According to r2SCAN, PdGeS [Pca2_1] has a formation energy per atom of -0.49 eV per atom.

At the r²SCAN+rVV10 level, PaRu2In [Fm-3m] shows a formation energy per atom of -0.42 eV per atom.

According to HSE06+D3, CsNa2Sb [Pmmn] has a formation energy per atom of -0.52 eV per atom.

According to r²SCAN+U, Ca2Cu6Pt7AuO24 [P-1] has a formation energy per atom of -0.96 eV per atom.